Formula; Space group; Functional; States at the Fermi level [per eV per atom]
Pt9GaAl2; P4/mmm; r2SCAN meta-GGA; 0.69